Relaxed structures from a DFT study of the reaction CoCp(CO)2 → Co(C5H5)(CO)* + CO* (dissociative adsorption) on bare Ag(111)

They can include metastable forms and reference structures, such as a clean host or a free molecule. Learned potentials proposed many of the starting structures, and made any amorphous part.

A slab (Ag64C7CoH5O2), relaxed in r2SCAN+rVV10 with the first 32 atoms held:
79
Lattice="11.5303 0 0 -5.7651 9.9855 0 0 0 25" pbc="T T F"
Ag 0 1.664 6
Ag 2.883 1.664 6
Ag 5.765 1.664 6
Ag 8.648 1.664 6
Ag -1.441 4.161 6
Ag 1.441 4.161 6
Ag 4.324 4.161 6
Ag 7.206 4.161 6
Ag -2.883 6.657 6
Ag 0 6.657 6
Ag 2.883 6.657 6
Ag 5.765 6.657 6
Ag -4.324 9.153 6
Ag -1.441 9.153 6
Ag 1.441 9.153 6
Ag 4.324 9.153 6
Ag 1.441 0.832 8.354
Ag 4.324 0.832 8.354
Ag 7.206 0.832 8.354
Ag 10.089 0.832 8.354
Ag 0 3.329 8.354
Ag 2.883 3.329 8.354
Ag 5.765 3.329 8.354
Ag 8.648 3.329 8.354
Ag -1.441 5.825 8.354
Ag 1.441 5.825 8.354
Ag 4.324 5.825 8.354
Ag 7.206 5.825 8.354
Ag -2.883 8.321 8.354
Ag 0 8.321 8.354
Ag 2.883 8.321 8.354
Ag 5.765 8.321 8.354
Ag 2.872 0.005 10.691
Ag 5.756 0.008 10.688
Ag 8.641 0.004 10.691
Ag 11.522 0.003 10.688
Ag 1.432 2.501 10.686
Ag 4.316 2.502 10.696
Ag 7.198 2.503 10.696
Ag 10.081 2.499 10.684
Ag -0.007 5.014 10.714
Ag 2.879 4.998 10.686
Ag 5.756 4.998 10.697
Ag 8.633 5 10.683
Ag -1.435 7.484 10.726
Ag 1.419 7.485 10.724
Ag 4.316 7.496 10.693
Ag 7.2 7.496 10.693
Ag -0.01 1.668 13.026
Ag 2.87 1.674 13.044
Ag 5.755 1.676 13.046
Ag 8.639 1.672 13.044
Ag -1.472 4.163 12.999
Ag 1.45 4.163 13.013
Ag -2.904 6.655 13.033
Ag 2.886 6.654 13.025
Ag 5.758 6.664 13.049
Ag -4.337 9.161 13.038
Ag -1.452 9.175 13.016
Ag 1.429 9.173 13.019
Ag 4.317 9.162 13.036
Ag 4.319 4.166 13.052
Ag 7.192 4.166 13.051
Ag -0.009 6.65 13.198
H -0.113 3.682 15.257
C -1.118 7.65 16.034
O 2.34 8.022 16.023
O -1.87 8.518 15.981
C 1.405 7.356 16.064
C -0.143 4.272 16.163
Co 0.009 6.38 16.34
H -2.304 4.749 16.386
H 2.006 4.428 16.724
C -1.296 4.822 16.769
C 0.975 4.656 16.948
C -0.898 5.478 17.989
C 0.498 5.37 18.103
H -1.557 5.997 18.667
H 1.112 5.788 18.885

A slab (Ag64C7CoH5O2), relaxed in r2SCAN+rVV10 with the first 32 atoms held:
79
Lattice="11.5303 0 0 -5.7651 9.9855 0 0 0 25" pbc="T T F"
Ag 0 1.664 6
Ag 2.883 1.664 6
Ag 5.765 1.664 6
Ag 8.648 1.664 6
Ag -1.441 4.161 6
Ag 1.441 4.161 6
Ag 4.324 4.161 6
Ag 7.206 4.161 6
Ag -2.883 6.657 6
Ag 0 6.657 6
Ag 2.883 6.657 6
Ag 5.765 6.657 6
Ag -4.324 9.153 6
Ag -1.441 9.153 6
Ag 1.441 9.153 6
Ag 4.324 9.153 6
Ag 1.441 0.832 8.354
Ag 4.324 0.832 8.354
Ag 7.206 0.832 8.354
Ag 10.089 0.832 8.354
Ag 0 3.329 8.354
Ag 2.883 3.329 8.354
Ag 5.765 3.329 8.354
Ag 8.648 3.329 8.354
Ag -1.441 5.825 8.354
Ag 1.441 5.825 8.354
Ag 4.324 5.825 8.354
Ag 7.206 5.825 8.354
Ag -2.883 8.321 8.354
Ag 0 8.321 8.354
Ag 2.883 8.321 8.354
Ag 5.765 8.321 8.354
Ag 2.875 0.003 10.69
Ag 5.755 0.005 10.692
Ag 8.639 0.007 10.69
Ag 11.523 0.003 10.692
Ag 1.434 2.497 10.684
Ag 4.314 2.501 10.688
Ag 7.199 2.501 10.696
Ag 10.081 2.501 10.694
Ag -0.013 5 10.685
Ag 2.878 5.012 10.71
Ag 5.761 4.997 10.689
Ag 8.638 4.998 10.694
Ag -1.447 7.496 10.692
Ag 1.445 7.485 10.723
Ag 4.302 7.486 10.722
Ag 7.199 7.496 10.692
Ag -0.009 1.669 13.046
Ag 2.873 1.669 13.034
Ag 5.752 1.675 13.044
Ag 8.639 1.675 13.043
Ag -1.455 4.165 13.042
Ag 1.421 4.158 12.994
Ag 4.327 4.163 13.023
Ag 7.2 4.165 13.048
Ag -2.888 6.663 13.045
Ag -0.02 6.659 13.036
Ag 5.77 6.657 13.021
Ag -4.33 9.163 13.037
Ag -1.454 9.161 13.041
Ag 1.429 9.173 13.019
Ag 4.314 9.169 13.027
Ag 2.868 6.649 13.178
H 3.181 3.585 15.534
H 0.644 4.479 15.612
O 5.337 7.443 16.014
O 1.334 8.783 16.028
C 4.287 6.979 16.081
C 1.888 7.777 16.089
C 2.738 4.192 16.311
C 1.412 4.657 16.352
Co 2.731 6.305 16.388
C 3.411 4.689 17.478
C 1.258 5.439 17.548
H 4.451 4.521 17.714
H 0.354 5.947 17.847
C 2.483 5.423 18.265
H 2.686 5.918 19.2

A slab (Ag64C7CoH5O2), relaxed in r2SCAN+rVV10 with the first 32 atoms held:
79
Lattice="11.5303 0 0 -5.7651 9.9855 0 0 0 25" pbc="T T F"
Ag 0 1.664 6
Ag 2.883 1.664 6
Ag 5.765 1.664 6
Ag 8.648 1.664 6
Ag -1.441 4.161 6
Ag 1.441 4.161 6
Ag 4.324 4.161 6
Ag 7.206 4.161 6
Ag -2.883 6.657 6
Ag 0 6.657 6
Ag 2.883 6.657 6
Ag 5.765 6.657 6
Ag -4.324 9.153 6
Ag -1.441 9.153 6
Ag 1.441 9.153 6
Ag 4.324 9.153 6
Ag 1.441 0.832 8.354
Ag 4.324 0.832 8.354
Ag 7.206 0.832 8.354
Ag 10.089 0.832 8.354
Ag 0 3.329 8.354
Ag 2.883 3.329 8.354
Ag 5.765 3.329 8.354
Ag 8.648 3.329 8.354
Ag -1.441 5.825 8.354
Ag 1.441 5.825 8.354
Ag 4.324 5.825 8.354
Ag 7.206 5.825 8.354
Ag -2.883 8.321 8.354
Ag 0 8.321 8.354
Ag 2.883 8.321 8.354
Ag 5.765 8.321 8.354
Ag 2.875 0.005 10.694
Ag 5.754 0.004 10.693
Ag 8.64 0.006 10.694
Ag 11.523 0.002 10.69
Ag 1.434 2.498 10.692
Ag 4.312 2.499 10.689
Ag 7.198 2.498 10.693
Ag 10.082 2.501 10.695
Ag -0.01 4.997 10.692
Ag 2.874 5.013 10.717
Ag 5.756 4.994 10.685
Ag 8.64 4.999 10.692
Ag -4.328 7.498 10.684
Ag -1.448 7.496 10.691
Ag 1.447 7.485 10.723
Ag 4.301 7.489 10.711
Ag -0.011 1.664 13.044
Ag 2.873 1.666 13.047
Ag 5.752 1.674 13.044
Ag 8.637 1.674 13.042
Ag -1.458 4.165 13.04
Ag 1.425 4.154 13.019
Ag 4.315 4.154 13.026
Ag 7.199 4.164 13.035
Ag -2.893 6.664 13.045
Ag -0.018 6.664 13.028
Ag 5.768 6.664 12.996
Ag -4.332 9.16 13.041
Ag -1.456 9.159 13.043
Ag 1.425 9.169 13.021
Ag 4.319 9.167 13.033
Ag 2.888 6.658 13.175
H 5.49 4.957 15.508
H 5.838 7.621 15.657
O 1.039 4.802 16.027
O 1.748 8.972 16.009
C 1.94 5.512 16.098
C 2.367 8.006 16.086
C 5.146 5.606 16.302
Co 3.266 6.57 16.398
C 5.33 6.998 16.38
C 4.392 5.201 17.453
C 4.703 7.457 17.591
H 4.069 4.193 17.66
H 4.659 8.484 17.917
C 4.158 6.34 18.272
H 3.621 6.358 19.207

A slab (Ag64C7CoH5O2), relaxed in r2SCAN+rVV10 with the first 32 atoms held:
79
Lattice="11.5303 0 0 -5.7651 9.9855 0 0 0 25" pbc="T T F"
Ag 0 1.664 6
Ag 2.883 1.664 6
Ag 5.765 1.664 6
Ag 8.648 1.664 6
Ag -1.441 4.161 6
Ag 1.441 4.161 6
Ag 4.324 4.161 6
Ag 7.206 4.161 6
Ag -2.883 6.657 6
Ag 0 6.657 6
Ag 2.883 6.657 6
Ag 5.765 6.657 6
Ag -4.324 9.153 6
Ag -1.441 9.153 6
Ag 1.441 9.153 6
Ag 4.324 9.153 6
Ag 1.441 0.832 8.354
Ag 4.324 0.832 8.354
Ag 7.206 0.832 8.354
Ag 10.089 0.832 8.354
Ag 0 3.328 8.354
Ag 2.883 3.328 8.354
Ag 5.765 3.328 8.354
Ag 8.648 3.328 8.354
Ag -1.441 5.825 8.354
Ag 1.441 5.825 8.354
Ag 4.324 5.825 8.354
Ag 7.206 5.825 8.354
Ag -2.883 8.321 8.354
Ag 0 8.321 8.354
Ag 2.883 8.321 8.354
Ag 5.765 8.321 8.354
Ag 2.875 0.006 10.691
Ag 5.755 0.004 10.693
Ag 8.639 0.007 10.693
Ag 11.523 0.003 10.689
Ag 1.434 2.499 10.693
Ag 4.312 2.501 10.691
Ag 7.198 2.499 10.694
Ag 10.081 2.501 10.696
Ag -0.01 4.996 10.691
Ag 2.876 5.012 10.72
Ag 5.756 4.992 10.685
Ag 8.639 4.998 10.693
Ag -4.328 7.497 10.684
Ag -1.448 7.496 10.691
Ag 1.447 7.485 10.723
Ag 4.301 7.49 10.71
Ag -0.012 1.664 13.043
Ag 2.873 1.666 13.044
Ag 5.752 1.674 13.044
Ag 8.637 1.674 13.045
Ag -1.457 4.165 13.041
Ag 1.423 4.156 13.019
Ag 4.319 4.156 13.034
Ag 7.199 4.164 13.04
Ag -2.892 6.663 13.046
Ag -0.017 6.661 13.028
Ag 5.77 6.659 12.991
Ag -4.332 9.16 13.035
Ag -1.456 9.159 13.041
Ag 1.426 9.172 13.021
Ag 4.315 9.17 13.032
Ag 2.889 6.663 13.175
H 5.648 5.319 15.608
H 5.644 8.009 15.55
O 1.379 4.528 16.012
O 1.307 8.756 16.019
C 2.135 5.391 16.095
C 2.09 7.918 16.101
C 5.227 7.382 16.326
C 5.23 5.976 16.358
Co 3.24 6.674 16.408
C 4.542 7.843 17.501
C 4.551 5.563 17.555
H 4.355 8.878 17.746
H 4.373 4.539 17.847
C 4.162 6.718 18.282
H 3.633 6.738 19.221

A slab (Ag64C7CoH5O2), relaxed in r2SCAN+rVV10 with the first 32 atoms held:
79
Lattice="11.5303 0 0 -5.7651 9.9855 0 0 0 25" pbc="T T F"
Ag 0 1.664 6
Ag 2.883 1.664 6
Ag 5.765 1.664 6
Ag 8.648 1.664 6
Ag -1.441 4.161 6
Ag 1.441 4.161 6
Ag 4.324 4.161 6
Ag 7.206 4.161 6
Ag -2.883 6.657 6
Ag 0 6.657 6
Ag 2.883 6.657 6
Ag 5.765 6.657 6
Ag -4.324 9.153 6
Ag -1.441 9.153 6
Ag 1.441 9.153 6
Ag 4.324 9.153 6
Ag 1.441 0.832 8.354
Ag 4.324 0.832 8.354
Ag 7.206 0.832 8.354
Ag 10.089 0.832 8.354
Ag 0 3.329 8.354
Ag 2.883 3.329 8.354
Ag 5.765 3.329 8.354
Ag 8.648 3.329 8.354
Ag -1.441 5.825 8.354
Ag 1.441 5.825 8.354
Ag 4.324 5.825 8.354
Ag 7.206 5.825 8.354
Ag -2.883 8.321 8.354
Ag 0 8.321 8.354
Ag 2.883 8.321 8.354
Ag 5.765 8.321 8.354
Ag 5.75 0.007 10.679
Ag -1.445 2.51 10.688
Ag 1.441 2.516 10.684
Ag 4.314 2.512 10.689
Ag 7.197 2.502 10.684
Ag -2.887 4.998 10.7
Ag -0.004 5.003 10.701
Ag 2.877 5.005 10.695
Ag 5.754 4.997 10.692
Ag -1.421 7.478 10.729
Ag 1.437 7.48 10.733
Ag 7.199 7.489 10.685
Ag -2.89 9.981 10.665
Ag 2.893 9.984 10.707
Ag 5.753 9.971 10.693
Ag 4.294 7.49 10.751
Ag 2.89 1.642 12.997
Ag -0.004 1.669 12.982
Ag 5.745 1.695 13.039
Ag 8.636 1.713 13.023
Ag 1.432 4.147 13.031
Ag 5.784 6.641 13.035
Ag -2.899 6.661 13.048
Ag -4.305 9.153 13.024
Ag -1.456 9.158 13.026
Ag 1.405 9.227 12.967
Ag -1.456 4.169 13.052
Ag 4.324 4.157 13.051
Ag 7.197 4.171 13.053
Ag 2.9 6.608 13.14
Ag 4.323 9.165 13.07
Ag -0.04 6.63 13.157
Co 1.45 5.694 15.223
C 1.435 7.385 15.225
C 4.413 9.211 15.22
H 1.529 2.729 15.264
O 1.439 8.522 15.527
C 1.502 3.653 15.826
H -0.691 3.977 16.14
H 3.675 4.095 16.132
C 0.326 4.286 16.331
C 2.644 4.351 16.325
O 4.615 9.304 16.33
C 0.737 5.385 17.123
C 2.173 5.423 17.122
H 0.088 6.079 17.633
H 2.784 6.152 17.632

A slab (Ag64C7CoH5O2), relaxed in r2SCAN+rVV10 with the first 32 atoms held:
79
Lattice="11.5303 0 0 -5.7651 9.9855 0 0 0 25" pbc="T T F"
Ag 0 1.664 6
Ag 2.883 1.664 6
Ag 5.765 1.664 6
Ag 8.648 1.664 6
Ag -1.441 4.161 6
Ag 1.441 4.161 6
Ag 4.324 4.161 6
Ag 7.206 4.161 6
Ag -2.883 6.657 6
Ag 0 6.657 6
Ag 2.883 6.657 6
Ag 5.765 6.657 6
Ag -4.324 9.153 6
Ag -1.441 9.153 6
Ag 1.441 9.153 6
Ag 4.324 9.153 6
Ag 1.441 0.832 8.354
Ag 4.324 0.832 8.354
Ag 7.206 0.832 8.354
Ag 10.089 0.832 8.354
Ag 0 3.329 8.354
Ag 2.883 3.329 8.354
Ag 5.765 3.329 8.354
Ag 8.648 3.329 8.354
Ag -1.441 5.825 8.354
Ag 1.441 5.825 8.354
Ag 4.324 5.825 8.354
Ag 7.206 5.825 8.354
Ag -2.883 8.321 8.354
Ag 0 8.321 8.354
Ag 2.883 8.321 8.354
Ag 5.765 8.321 8.354
Ag 2.858 0.002 10.687
Ag 5.75 0.008 10.677
Ag 1.434 2.498 10.684
Ag 4.308 2.513 10.693
Ag 7.197 2.49 10.678
Ag 10.087 2.497 10.684
Ag -2.884 4.995 10.681
Ag -0.004 5.007 10.713
Ag 2.875 5.013 10.712
Ag 5.758 5.005 10.694
Ag -1.427 7.493 10.702
Ag 1.446 7.476 10.743
Ag 4.309 7.499 10.71
Ag 7.19 7.493 10.686
Ag 2.897 9.979 10.711
Ag 5.745 9.981 10.713
Ag -0.006 1.675 13.038
Ag 2.867 1.671 13.049
Ag 5.742 1.697 13.034
Ag 8.645 1.678 13.021
Ag -1.46 4.143 13.033
Ag 1.441 4.139 13.028
Ag 7.213 4.15 13.002
Ag -2.894 6.651 12.992
Ag 5.773 6.657 13.037
Ag -1.483 9.179 13.022
Ag 1.374 9.22 12.967
Ag 4.318 4.151 13.056
Ag 2.921 6.618 13.134
Ag -0.021 6.657 13.077
Ag -4.324 9.165 13.056
Ag 4.362 9.162 13.14
C 0.119 6.485 15.219
Co 4.425 7.431 15.237
C 2.987 8.318 15.213
H 6.086 5.011 15.466
O 2.003 8.901 15.493
H -4.194 7.393 15.593
C 5.711 5.894 15.963
C 6.381 7.157 16.04
O 0.154 6.241 16.325
C 4.515 5.977 16.722
C 5.599 8.023 16.842
H 3.795 5.186 16.864
H 5.83 9.048 17.085
C 4.443 7.294 17.263
H 3.647 7.679 17.882

A slab (Ag64C7CoH5O2), relaxed in r2SCAN+rVV10 with the first 32 atoms held:
79
Lattice="11.5303 0 0 -5.7651 9.9855 0 0 0 25" pbc="T T F"
Ag 0 1.664 6
Ag 2.883 1.664 6
Ag 5.765 1.664 6
Ag 8.648 1.664 6
Ag -1.441 4.161 6
Ag 1.441 4.161 6
Ag 4.324 4.161 6
Ag 7.206 4.161 6
Ag -2.883 6.657 6
Ag 0 6.657 6
Ag 2.883 6.657 6
Ag 5.765 6.657 6
Ag -4.324 9.153 6
Ag -1.441 9.153 6
Ag 1.441 9.153 6
Ag 4.324 9.153 6
Ag 1.441 0.832 8.354
Ag 4.324 0.832 8.354
Ag 7.206 0.832 8.354
Ag 10.089 0.832 8.354
Ag 0 3.329 8.354
Ag 2.883 3.329 8.354
Ag 5.765 3.329 8.354
Ag 8.648 3.329 8.354
Ag -1.441 5.825 8.354
Ag 1.441 5.825 8.354
Ag 4.324 5.825 8.354
Ag 7.206 5.825 8.354
Ag -2.883 8.321 8.354
Ag 0 8.321 8.354
Ag 2.883 8.321 8.354
Ag 5.765 8.321 8.354
Ag 1.446 2.521 10.7
Ag 4.318 2.491 10.677
Ag 7.19 2.504 10.678
Ag 10.082 2.505 10.681
Ag 0.003 4.995 10.712
Ag 2.866 5.016 10.741
Ag 5.762 5.02 10.708
Ag 8.641 5.003 10.684
Ag -1.45 7.494 10.681
Ag 1.449 7.486 10.713
Ag 4.32 7.484 10.711
Ag 7.189 7.485 10.71
Ag -2.898 9.975 10.686
Ag 0 9.976 10.695
Ag 2.883 9.984 10.698
Ag 5.753 9.979 10.686
Ag 2.876 1.632 13.021
Ag 5.773 1.644 13.036
Ag -0.013 1.675 12.983
Ag 8.628 1.69 13.006
Ag 4.34 4.086 12.965
Ag -1.476 4.167 13.033
Ag 7.209 4.166 13.023
Ag -2.879 6.66 13.039
Ag -0.027 6.687 13.025
Ag -1.452 9.153 13.048
Ag 4.317 9.175 13.042
Ag 1.421 4.164 13.076
Ag 2.863 6.728 13.134
Ag 5.792 6.695 13.136
Ag -4.321 9.161 13.053
Ag 1.422 9.173 13.063
C 1.323 4.389 15.219
C 4.33 5.907 15.216
Co 4.342 7.597 15.227
H 10.114 0.575 15.286
O 4.32 4.767 15.504
C 4.354 9.633 15.842
H -4.99 9.239 16.123
H 2.173 9.252 16.171
O 1.121 4.564 16.32
C 5.518 8.961 16.326
C 3.198 8.966 16.351
C 3.645 7.873 17.133
C 5.082 7.869 17.116
H 5.716 7.149 17.61
H 3.019 7.16 17.645

A slab (Ag64C7CoH5O2), relaxed in r2SCAN+rVV10 with the first 32 atoms held:
79
Lattice="11.5303 0 0 -5.7651 9.9855 0 0 0 25" pbc="T T F"
Ag 0 1.664 6
Ag 2.883 1.664 6
Ag 5.765 1.664 6
Ag 8.648 1.664 6
Ag -1.441 4.161 6
Ag 1.441 4.161 6
Ag 4.324 4.161 6
Ag 7.206 4.161 6
Ag -2.883 6.657 6
Ag 0 6.657 6
Ag 2.883 6.657 6
Ag 5.765 6.657 6
Ag -4.324 9.153 6
Ag -1.441 9.153 6
Ag 1.441 9.153 6
Ag 4.324 9.153 6
Ag 1.441 0.832 8.354
Ag 4.324 0.832 8.354
Ag 7.206 0.832 8.354
Ag 10.089 0.832 8.354
Ag 0 3.328 8.354
Ag 2.883 3.328 8.354
Ag 5.765 3.328 8.354
Ag 8.648 3.328 8.354
Ag -1.441 5.825 8.354
Ag 1.441 5.825 8.354
Ag 4.324 5.825 8.354
Ag 7.206 5.825 8.354
Ag -2.883 8.321 8.354
Ag 0 8.321 8.354
Ag 2.883 8.321 8.354
Ag 5.765 8.321 8.354
Ag 2.868 0.005 10.665
Ag 8.638 0.001 10.692
Ag 11.519 0.005 10.687
Ag -1.445 2.502 10.701
Ag 1.435 2.528 10.725
Ag 4.315 2.491 10.678
Ag 7.2 2.498 10.684
Ag -2.879 4.994 10.688
Ag -0.001 4.995 10.701
Ag 2.866 5.004 10.727
Ag 5.763 5.015 10.705
Ag -1.432 7.488 10.685
Ag 1.44 7.49 10.697
Ag 4.301 7.473 10.749
Ag 7.179 7.496 10.696
Ag 0.001 9.981 10.688
Ag 5.773 1.646 13.036
Ag -0.013 1.662 13.048
Ag 2.874 1.658 13.023
Ag 4.364 4.112 12.96
Ag 7.234 4.144 13.026
Ag -2.892 6.664 12.987
Ag -0.025 6.668 13.034
Ag -4.323 9.181 13.025
Ag -1.463 9.18 12.998
Ag 1.431 9.168 13.047
Ag 4.309 9.189 13.032
Ag 8.644 1.666 13.052
Ag 1.389 4.148 13.142
Ag -1.452 4.159 13.052
Ag 2.836 6.701 13.136
Ag 5.77 6.666 13.076
C 2.77 4.985 15.226
Co 1.33 5.873 15.22
C 5.676 6.803 15.221
H -1.201 7.412 15.272
O 3.747 4.403 15.524
C -0.407 6.934 15.831
H 1.057 8.603 16.119
H -1.213 4.872 16.159
C -0.438 5.601 16.34
O 5.663 7.009 16.335
C 0.769 7.582 16.318
C 0.726 5.418 17.125
C 1.474 6.644 17.111
H 1.01 4.513 17.637
H 2.413 6.815 17.613
